Computed values

As measured, TiO2 (anatase, I41/amd) has an electron mass of 1 m_e (single crystal). Within PBEsol, brookite TiO2 is found to have an electron effective mass of 1.44 electron masses.